Calculated properties

An I(P) center in zinc-blende aluminum phosphide (space group F-43m) was studied in DFT-HSE06 (remark: a charge may not be stable), where its (+/2+) defect level above the top of the valence band equals 1.90 eV, its (+/2+) defect level below the bottom of the conduction band equals 0.38 eV, its (0/+) defect level above the top of the valence band equals 2.11 eV and its (0/+) defect level below the bottom of the conduction band equals 0.17 eV.

Si-N bond breaking by H2O (NH3-assisted, aqueous, Si3N4 cluster model Si(NH2)F2-N(SiH3)2) (3 further explicit waters, etchant at 1 mol/L, associative path) was studied in ωB97M-V/SMD//B3LYP-D4 (remark: this method missed its lab check; ωB97M-V's Si-N barriers are far below those from measured etch rates), where its gas-phase electronic contribution to the activation free energy at 25 °C equals -46.1 kJ/mol, its continuum solvation component of the Gibbs free energy barrier at 25 °C equals 22.2 kJ/mol, its ZPE correction to the activation free energy at 25 °C equals 6.2 kJ/mol, its thermal enthalpy term in the activation free energy at 25 °C equals 1.2 kJ/mol and its entropy correction (-TΔS) to the Gibbs activation energy at 25 °C equals 50.9 kJ/mol.

A Zn atom (bonded to 4 O; 3.57 Å from the defect) at an O vacancy holding one H (charge +1; as H on metal; the missing O was bonded to 2 Ga and 2 Zn; nearest metals Ga at 1.8 Å, Ga at 2.1 Å, Zn at 2.4 Å, Zn at 2.4 Å and Zn at 3.5 Å) in amorphous gallium-zinc oxide (1:1 Ga:Zn) was studied in DFT-r2SCAN (remark: such values missed their lab check; a learned potential made the glass; the sign means little, as η is near 1), where its nuclear quadrupole coupling constant C_Q of ⁶⁷Zn equals 13.2 MHz and its quadrupolar asymmetry parameter η_Q equals 0.99.

A Ga atom (bonded to 4 O; 2.94 Å from the defect) at an O vacancy holding one H (charge -1; as H on metal; the missing O was bonded to 2 In, 1 Ga and 1 Zn; nearest metals Zn at 2.0 Å, In at 2.2 Å, In at 2.3 Å, Ga at 2.5 Å and Ga at 3.3 Å) in amorphous indium gallium zinc oxide with an atomic ratio of In:Ga:Zn = 4:1:1 was studied in DFT-r2SCAN (remark: such values missed their lab check; a learned potential made the glass; it may ionize in a larger cell; metals trap two of the electrons, and in HSE06 such forms are almost never as stable as charge +1), where its C_Q(⁷¹Ga) equals 14.5 MHz and its quadrupolar asymmetry parameter η_Q equals 0.49.

polar o-ZrO2 with 3.12% of the cations replaced by Zn and 1.56% of the O sites left vacant as compensation ((001) film at 0% biaxial strain, one quasi-random Zr31ZnO63 cell, uniform polarization reversal with the polar and spacer layers swapping roles) was studied in DFT-PBEsol (remark: not checked against measurements), where its polarization switching barrier equals 37.5 meV per formula unit, its E_reversed − E_initial (dopants fixed in place) equals 18.5 meV per formula unit and its ferroelectric polarization P_s along c, half of the total reversal 2P_s equals 49.9 μC/cm2.

A C atom (in a molecule with no bond to the surface; bonded to 2 H, N and C; one of 4 alike) of intact adsorbed SiH2(NEt2)2 on hydroxylated α-Al2O3(0001), with 15.3 bridging OH per nm² (coverage 0.73 per nm²) was studied in HSE06 ΔSCF on r2SCAN+rVV10 geometries (remark: not checked against measurements), where its shift in C 1s binding energy relative to C bonded to 2 H, N and C in gas-phase SiH2(NEt2)2 (BDEAS) equals -1.08 eV.

The Ge(Ga)-N(O) associate in beta-gallium(III) oxide (in its lowest form at each charge) was studied in DFT-HSE06 (remark: the supercell may bias an open shell's anisotropy; not checked against measurements), where its strain derivative of the defect formation energy, dE_f/dε, for biaxial tension in the (001) plane, q = +1, E_F at the VBM equals -55 meV/% and its formation energy strain slope, uniaxial tension ∥ [100], q = +1, E_F − E_VBM = 0 equals -16 meV/%.

Within HSE06 on r2SCAN geometries, an O atom (bonded to 2 Ga and 1 Zn; 2.85 Å from the defect) at an O vacancy holding one H (charge -1; as H on metal; the missing O was bonded to 3 Ga; nearest metals Ga at 1.7 Å, Ga at 1.8 Å, Ga at 2.2 Å, Zn at 2.9 Å and Ga at 3.1 Å) in amorphous gallium-zinc oxide (2:1 Ga:Zn) (remark: such values missed their lab check; a learned potential made the glass; metals trap two of the electrons; the sign means little, as η is near 1) is found to have an oxygen-17 quadrupolar coupling C_Q of 4.37 MHz.

Within r2SCAN+rVV10, Re5 cluster on Ag(111) (remark: this method missed its lab check; reactions weren't searched for, so a lower one may exist) is found to have a relative energy of the surface-bond-cleaving geometry versus the lowest-lying intact geometry of -0.59 eV.

The reaction O-H* + Ti(OiPr)4 → O-Ti(OiPr)3* + iPrOH (first ligand exchange) on hydroxylated wurtzite ZnO(0001), with 5.6 bridging OH per nm² (1.08 nm² cell) was studied in transition-state theory on HSE06-D3(BJ)//r2SCAN+rVV10 (remark: r2SCAN+rVV10 missed its lab check on barriers; crowded by its periodic images; the polar slab has an unscreened field), where its log10 k (s⁻¹) for barrier crossing from the adsorbed state, 100 °C equals 2.7, its log10 k (s⁻¹) for barrier crossing from the adsorbed state, 200 °C equals 4.8, its log10 k (s⁻¹) for barrier crossing from the adsorbed state, 300 °C equals 6.2 and its log10 k (s⁻¹) for barrier crossing from the adsorbed state, 400 °C equals 7.2.

the loss of one I atom from adsorbed CH3CH2I to the Rh(111) surface, leaving C2H5* and I*, at a CH2CHCH2 precoverage of 3.0 per nm² (1.01 nm² cell) was studied in r2SCAN+rVV10//rev-vdW-DF2 (remark: the same calculation in rev-vdW-DF2 missed its lab check on clean surfaces' barriers; the slab's lower magnetic state isn't used), where its E_TS − E_IS, with the adsorbed reactant as initial state equals 0.42 eV, its reverse activation energy relative to the separately adsorbed products equals 2.02 eV and its difference in gas-referenced transition-state energy between the covered and clean surfaces (covered − clean) equals 0.42 eV.

Within r2SCAN+rVV10, the reaction AsH3(g) → AsH2* + H* (dissociative adsorption; AsH2 goes to the Ga atom and H to the As atom) at two bonded surface atoms (bare Ga and bare As) on pristine GaAs(110) surface with −1.5% strain applied in the surface plane (1.31 nm² cell) is found to have an As-Ga internuclear distance across the new bond in the optimized product structure of 2.43 Å and a H-As internuclear distance across the new bond in the optimized product structure of 1.55 Å.

Within r2SCAN+rVV10, the reaction Ga(CH3)3(g) → Ga(CH3)2* + CH3* (dissociative adsorption) at two neighbouring atoms of a step's edge (bare Si and bare Si) on H-covered Si(001)-(2×1) with unrebonded SB step edges, apart from the reacting sites (4.73 nm² cell) (remark: its electronic state is in doubt) is found to have a zero-point energy correction to the adsorption energy before reaction of 0.01 eV.

Within r2SCAN ΔSCF on r2SCAN+rVV10 geometries, an O atom (in C12H9Co2O6; bonded to C; O-C 1.14 Å; one of 2 alike) of reacted dicobalt hexacarbonyl tert-butylacetylene (split into C12H9Co2O6 (on O and Ru) and H (on Ru)) on Ru(0001)-(2×2) with 0.25 ML of O in hcp sites (coverage 0.57 per nm²) (remark: its lab check passed, but had no case like this; other products may be lower) is found to have an O 1s binding energy (referenced to the Fermi level, calibrated to one measured line) of 532.54 eV.

The Te PKA in antimony(III) telluride (Sb2Te3) (tetradymite structure, bonded to 3 Sb, 140-atom cell at 0 K, at r2SCAN+rVV10's lattice, kicked along [0.93 -1 0.07 -0.01], 36° from pointing at a bonded neighbour, on a line that passes 1.8 Å from the Sb atom 2.4 Å ahead, one trajectory after a recoil of 8.29 eV) was studied in r2SCAN molecular dynamics, where its recoil atom displacement after 81.26 fs equals 2.05 Å, its recoil atom displacement after 118.36 fs equals 2.62 Å, its recoil atom displacement after 177.77 fs equals 3.22 Å, its recoil atom displacement after 267.77 fs equals 3.41 Å, its recoil atom displacement after 395.27 fs equals 4.09 Å and its recoil atom displacement after 590.27 fs equals 5.01 Å.

The etch step (*NH)SiF2(CH3) + HF(g) + H2O(g) → *NH2 + H2O(g) + SiF3(CH3)(g) (HF breaking the last Si-N back bond, with H2O as the proton's relay) on (101)-oriented α-cristobalite SiO2 with 4.9 single surface silanol groups per square nanometer (1.63 nm² cell) was studied in transition-state theory on rev-vdW-DF2//r2SCAN+rVV10 (remark: r2SCAN+rVV10 missed its lab check on barriers; the products lie above the transition state), where its log₁₀ of the surface reaction rate constant k (s⁻¹) from the adsorbed state at 25 °C equals 1.5, its log₁₀ of the surface reaction rate constant k (s⁻¹) from the adsorbed state at 250 °C equals 5.8 and its log₁₀ of the surface reaction rate constant k (s⁻¹) from the adsorbed state at 600 °C equals 8.0.

Within DFT-r2SCAN, the Cl-for-O substitution in amorphous In-Ga oxide with 2 In to every 1 Ga (charge +1, as a chloride ion, with Cl bonded to Ga at 2.31 Å, Ga at 2.63 Å, In at 2.66 Å, In at 2.79 Å) (remark: a learned potential made the glass) is found to have a highest harmonic wavenumber of the defect with the host atoms frozen of 256 1/cm and a Bader partial charge on that chlorine of -0.63 e.

Within DFT-PBEsol, the band of the bend of OH bonded to two Zn (one mode per cell) at the reacting site after the step O-H* + TiCl4 → O-TiCl3* + HCl on OH-terminated amorphous InGaZnO4 (6.9 OH nm⁻²) (1.2 nm² cell) (remark: not checked against measurements; one small patch, and a learned potential made the glass; the product may have lower forms; rough, from few k-points) is found to have an absolute IR intensity A per cell (E ∥ surface, both directions summed) of 250 km/mol.

antipolar orthorhombic (Pbca) Hf0.5Zr0.5O2 co-doped with 9.38 cat.% Ga and 9.38 cat.% V (stress-free, one quasi-random Hf13Zr13Ga3V3O64 cell) was studied in r2SCAN+rVV10 (remark: not checked against measurements), where its shortest lattice parameter of the pseudocubic cell equals 4.960 Å, its pseudocubic lattice parameter b_pc, with a_pc ≤ b_pc ≤ c_pc equals 5.029 Å and its longest edge of the pseudocubic cell equals 5.195 Å.

Dissolved Zr in TaSi2 (space group P6222) (rich limits set by the pure elements or spontaneous vacancies, ignoring other compounds) was studied in optB86b-vdW on r2SCAN geometries (remark: the same calculation in r2SCAN missed its lab check; this route is in doubt), where its equilibrium activation energy Q for diffusion via Ta vacancies in the Ta-rich limit, measured from its lowest-energy site equals 8.46 eV and its Q (V_Ta mechanism, equilibrium, Si-rich, from the most stable site) equals 7.10 eV.

Within r2SCAN+rVV10, a shorted capacitor of tetragonal (P42/nmc) Hf0.5Zr0.5O2 (100) between O-ended RuO2(100) electrodes (8 cation planes thick, ordered alloy, clamped to the polar phase's lattice, pseudocubic indices, fourfold axis in the plane along the polar phase's long axis, rutile RuO2 strained to fit the film, abrupt single-domain model, at the narrower of its two interfaces) (remark: not checked against measurements; an electrode reconstructed; the film reconstructed here) is found to have an areal density of O(film)–Ru(electrode) contacts of 8.8 per nm², a smallest interatomic separation between film-side O and electrode-side Ru of 1.94 Å, a mean interfacial bond length between film O and electrode Ru of 2.00 Å, an areal density of Zr(film)–O(electrode) contacts of 6.3 per nm², a smallest interatomic separation between film-side Zr and electrode-side O of 2.01 Å and a mean interfacial bond length between film Zr and electrode O of 2.16 Å.

The Lu(Hf)-Ti(Hf) associate in monoclinic hafnia (charge +2, spin 3/2, about C1 symmetry, nucleus: O with 3 Hf at 2.03 to 2.19 Å, 4.03 Å from the atom with the most spin) was studied in DFT-HSE06, where its spin-up minus spin-down p occupation in the atom's PAW sphere equals 0.077 electrons.

an O vacancy with added NH near the interface of amorphous HfO2 on amorphous InGaZn4O7 (0.6 Å into the amorphous InGaZn4O7 from interface 1) was studied in DFT-HSE06 (remark: one site in one model; the passivant doesn't stay bonded at the defect; its depth differs with its charge), where its net spin moment, q = +6 equals 0.00 Bohr magnetons.

*SiI3 → *SiI2 + *I on the Co/Si-terminated CoSi2(110) facet was studied in harmonic transition-state theory on r2SCAN+rVV10//rev-vdW-DF2 (remark: the same calculation in rev-vdW-DF2 missed its lab check on barriers; an adsorbate has partly split; no saddle, as the path falls straight to the products), where its log10(k_rev/s⁻¹) at 300 °C, per site at unit coverages equals 8.8.